Computed values

- O vacancy near the interface of an amorphous HfO$_{2}$ layer on a WS$_{2}$ monolayer, z = 1.1 Å into amorphous HfO$_{2}$, with z = 0 at interface 1: TASK (remark: one site in one model; shallow levels aren't counted; the defect moves or rebonds away from this site; a lower structure may be missing) q (stable for all E$_{F}$ in the 1L-WS$_{2}$ gap) 2 e